Simulation summary

* ordered Mo0.25W0.75 [Fm-3m]: RPA@r2SCAN energy of mixing from Mo and W in the Im-3m structure 13.35 meV/atom